Simulation summary

low-density amorphous InGaZnO4 (5.24 g/cm³), metal atom (of those within 4 Å) whose 1s level changes most at interstitial H (charge +1) | HSE06 ΔSCF on r²SCAN geometries (remark: not checked against measurements; a learned potential made the glass; some sites include a lasting rearrangement of the glass) | intersite spread in the chemical shift of the Zn 2p photoelectron binding energy (1σ, restricted to the 16 sites where that atom is Zn) 0.33 eV